DFT results

Q: What does ωB97X-D3(BJ) give for gaseous GeF4(OMe2)⁻ (doublet, in loosely held pieces, anion of: (dimethyl ether)tetrafluorogermanium)?
A: The shortest Ge–F distance is 1.773 angstrom and the Ge–O interatomic distance is 4.836 angstrom.

Task: estimate the r²SCAN+rVV10//rev-vdW-DF2 result for conversion of the ring species cyclo[CH(O)CH2CH2CHCHCH]* to cyclo[CCH(O)CH2CH2CHCH]* with release of H* onto Ru(10-11) (remark: not checked against measurements).
Answer: reaction energy E_rxn, non-interacting separate adsorbates -0.35 eV

Task: estimate the rev-vdW-DF2//r²SCAN+rVV10 result for the removal of one surface atom as Ni(g) on initially clean Ni(100) after adsorption of 4.2 N atoms per nm² (cell area 0.96 nm²) (remark: not checked against measurements; an upper bound; its electronic state is in doubt).
Answer: energy required for removal at the least strongly held site found, any ligands being taken from the surface 5.83 eV

Task: estimate the PBE0-D3(BJ) result for the gas-phase reaction SiH(OMe)3 → SiH(OMe)2 + OMe (remark: not checked against measurements).
Answer: bond-breaking enthalpy at 298 K 475.9 kJ mol⁻¹ and entropy of reaction at 298 K and 1 bar 177 J/(mol K)

Task: estimate the DFT (PBEsol) result for P42/nmc tetragonal HfO2, Ca on 6.25% of cation sites, compensating O vacancies on 3.12% of O sites (fully relaxed, single Hf30Ca2O62 SQS) (remark: not checked against measurements; the tetragonal cell is distorted, and is tetragonal only on average).
Answer: calculated Eg (counting any defect levels) 4.18 eV

Q: What does ωB97M-V//ωB97X-D3(BJ) give for the gas-phase dissociative electron attachment e⁻ + PMe2(NEt2) → PMe(NEt2) + CH3⁻ (remark: not checked against measurements)?
A: The thermochemical threshold at 0 K is 2.92 eV.

Task: estimate the rev-vdW-DF2//r²SCAN+rVV10 result for the reaction Si-H* + SiH3(NiPr2) → Si-SiH3* + HNiPr2 (ligand exchange on a hydrogen-ended surface) on Si(100)-(2×1), with one H on each dimer atom (1.18 nm² cell) (remark: not checked against measurements).
Answer: reactant adsorption energy (negative if bound) -0.44 eV, net reaction energy including product desorption, from separated reactants to separated products -0.06 eV, energy of reaction from isolated reactants to adsorbed products, before any product desorbs -0.33 eV and energy required to desorb the gaseous product 0.27 eV

Q: What does r²SCAN+rVV10//rev-vdW-DF2 give for the reaction CH2CHCH* → CHCHCH* + H* on Si-terminated tetragonal WSi2(112) (remark: the same calculation in rev-vdW-DF2 missed its lab check)?
A: The activation barrier relative to the adsorbed reactant is 1.63 eV.

Task: estimate the hybrid DFT (HSE06) result for Ag substituting for Pt in free-standing monolayer 1T-PtS2 (remark: the defect holds the carrier little better than the perfect sheet does; such values missed their lab check).
Answer: trap level Et − Ev (-1/-2) 2.93 eV, trap depth Ec − Et (-1/-2) -0.24 eV and Fermi-level position of the -1/-2 charge-state transition, with the vacuum level as zero -4.09 eV

Task: estimate the DFT (r2SCAN) result for a substitutional carbon impurity at the aluminum site next to a substitutional carbon impurity at the aluminum site in alpha-aluminium oxide [R-3c] (charge -4, C1 symmetry, local vibrational mode: the 5th highest of 5, mostly of atoms other than the defect's C and C) (remark: its lab check passed, but had no case like this).
Answer: harmonic vibrational frequency shift on substituting ¹³C for both ¹²C atoms of the defect -2.4 cm^-1

Task: estimate the RPBE//r²SCAN+rVV10 result for the reaction MoCp2H2 → MoH2(C5H5)* + C5H5* (MoCp2H2 = bis(cyclopentadienyl)dihydridomolybdenum) on pristine (100) surface of TiN (supercell area of 1.16 nm²) (remark: r2SCAN+rVV10 missed its lab check on barriers; a higher saddle may lie on the way; crowded by its periodic images).
Answer: ETS relative to the separated reactants 0.39 eV

Q: What does transition-state theory on r²SCAN-D4//PBE0-D3(BJ) give for the gas-phase reaction LuEt3 → LuHEt2 + C2H4 (remark: not checked against measurements; the saddle lies below the separated products)?
A: The log10 of the high-pressure-limit rate constant in s⁻¹ at 200 °C is 4.3, the log10 of the high-pressure-limit rate constant in s⁻¹ at 300 °C is 5.8 and the log10 of the high-pressure-limit rate constant in s⁻¹ at 400 °C is 6.9.

Q: What does r²SCAN + Boltzmann transport with a constant mean free path give for the Mg-In compound Mg5In2 [Ibam] (r²SCAN geometry, c < a < b setting) (remark: this method missed its lab check; the bands' parts of the mean Hall coefficient nearly cancel, so unequal scattering could change even its sign)?
A: The ordinary Hall effect (OHE) coefficient in a weak a-axis magnetic field at 295 K (negative for electrons) is -1.40 ×10⁻¹⁰ m³/C, the ordinary low-field Hall coefficient RH for B ∥ b at 295 K (negative for electrons) is -0.563 ×10⁻¹⁰ m³/C, the ordinary Hall coefficient R0 in the low-field limit (T = 295 K, H ∥ c, negative for electrons) is 0.937 ×10⁻¹⁰ m³/C and the directionally averaged low-field Hall coefficient R0 at T = 295 K is -0.342 ×10⁻¹⁰ m³/C.

Task: estimate the hybrid DFT (HSE06) result for an oxygen divacancy in monoclinic zirconium oxide [P2_1/c] (charge -1, spin 1/2, on the O site with 4 Zr at a mean 2.21 Å and the O site with 4 Zr at a mean 2.21 Å, about Ci symmetry, nucleus: O with 3 Zr at 2.05 to 2.13 Å, 3.66 Å from the atom with the most spin, mean of 2 alike).
Answer: ¹⁷O principal hyperfine coupling constant (smallest in magnitude) -1.80 MHz, intermediate-magnitude principal value of the ¹⁷O hyperfine tensor -1.96 MHz, ¹⁷O A-tensor eigenvalue of largest magnitude -6.44 MHz and A_iso^core(¹⁷O) 0.97 MHz

Task: estimate the DFT (r2SCAN) result for an O atom (bonded to 3 In; 3.70 Å from the defect) at an O vacancy (charge +2; the missing O was bonded to 2 In and 1 Zn; nearest metals In at 1.9 Å, Zn at 2.0 Å, In at 2.2 Å, In at 3.0 Å and In at 3.2 Å) in amorphous indium-zinc oxide (5:1 In:Zn) (remark: not checked against measurements; a learned potential made the glass; the structure isn't a minimum in HSE06; without the cell's charged background, about 0.2 eV higher per unit of positive charge; with the core hole its sign may differ).
Answer: ΔEB(O 1s, initial state) with respect to the pristine-film O average -0.06 eV and initial-state chemical shift of the O 1s XPS binding energy from the same atom's defect-free value 0.28 eV

Q: What does PBEsol ΔSCF on r²SCAN+rVV10 geometries give for a C atom (in C5H8O2; bonded to 3 H and C; one of 2 alike) of reacted acetylacetone (enol) (turned into C6H11O2 (with CH3 from the slab, on Si)) on amorphous SiO2 bearing 4.1 silicon-bound CH3 groups per square nanometer (adsorbed at an areal density of 0.69/nm²) (remark: its lab check passed, but had no case like this; one small patch, and a learned potential made the glass; other products may be lower)?
A: The C 1s core ionization energy (relative to the vacuum level of the surface with no adsorbate, calibrated using one experimental peak) is 289.81 eV.

Q: What does optB88-vdW//rev-vdW-DF2 give for the reaction Ta(NH)Br2* → Ta(HBr)NBr* on N-terminated ε-TaN(10-11) (remark: the same calculation in rev-vdW-DF2 missed its lab check; only an estimate, as no saddle converged)?
A: The activation barrier relative to the adsorbed reactant is 2.55 eV.

Q: What does rev-vdW-DF2//r²SCAN+rVV10 give for HfO2 (amorphous, initially bare) after HF adsorption to a surface coverage of 5.0 per square nanometer (cell area 1.20 nm²) (remark: a rebuilt layer, which a real surface needn't reach; one patch of a glass that a learned potential made)?
A: The vacuum-level shift ΔE_vac from the unmodified surface, with the slab-interior potential as reference is -0.08 eV.

Q: What does DFT (r2SCAN) give for (Al,Ce):Hf0.5Zr0.5O2, tetragonal P42/nmc, 6.25% Al plus 3.12% Ce cation-site substitution with compensating vacancies on 1.56% of O sites (fully relaxed, single Zr15Hf14Al2CeO63 SQS) (remark: not checked against measurements; the tetragonal cell is distorted, and is tetragonal only on average; the cell is held, and may deform if free)?
A: The ε∞ (mean) is 4.83.

Q: What does r²SCAN+rVV10 give for wurtzite AlN co-doped with Li (8.33% of cation sites) and Ti (16.7% of cation sites) (fully relaxed, single Al36Ti8Li4N48 SQS)?
A: The mean Z*⊥(Al), perpendicular to c is 2.65 e, the mean Born effective charge of aluminum parallel to the c axis is 2.79 e, the mean Z*⊥(Ti), perpendicular to c is 3.49 e, the mean Born effective charge of titanium parallel to the c axis is 3.80 e, the mean Z*⊥(Li), perpendicular to c is 0.89 e and the mean Born effective charge of lithium parallel to the c axis is 1.05 e.

Task: estimate the DFT (r2SCAN) result for Cl substituting for Al at the coincidence interface of IrAl(110) with Ta-terminated WC-type TaN(0001) (substituting on the most open Al site, one solute atom per 1.14 nm², matched at 9:16 surface cells, rotated by 5.9°, TaN strained by -0.4% and -4.2%) (remark: not checked against measurements; an idealized interface, with no sites tried inside the TaN).
Answer: solute binding energy relative to a substitutional site in bulk IrAl, negative if bound -2.10 eV

Task: estimate the r²SCAN+rVV10 result for a single Mo adatom on Mo(110) with Cr in a quarter of its top layer (remark: not checked against measurements; the added element's arrangement is assumed).
Answer: hopping diffusion barrier E_hop along the lowest-barrier direction 0.823 eV and activation energy for adatom exchange with a surface atom 2.058 eV

Q: What does BEEF-vdW on rescaled rev-vdW-DF2 geometries give for substitutional I on the Ti site 4.5 Å below the Si-terminated C49-TiSi2(021) surface (axes a < c < b, I relaxes off the site) (remark: the same calculation in rev-vdW-DF2 missed its lab check on pure metals; the real surface would probably be partly covered by its own adatoms; a host atom moved far off its site; metastable, as a structure with a displaced host atom lies over 1 eV lower)?
A: The substitution energy of I for Ti (I referenced to gas-phase HI minus ½ H2, Ti to solid Ti) is 6.76 eV.

Task: estimate the DFT (r2SCAN) result for InGaZnO4 (R3m) with Sb on 25% of the In sites (3.1×10²¹ cm⁻³) (crystal with Ga and Zn in separate layers, periodic array of neutral dopants, at the undoped r2SCAN lattice, no spin-orbit coupling) (remark: not checked against measurements).
Answer: folding-corrected conduction band slope dE/dk relative to the undoped band's, at the energy one electron per dopant would fill up to 0.93, Bloch spectral weight of the unfolded CB where EF would lie if each dopant donated one electron 71 %, Sb-projected weight of the conduction band at the EF expected for one electron per dopant 7.7 % and pre-doping CB weight on the replaced atom at EF for 1 e⁻ per dopant 6.0 %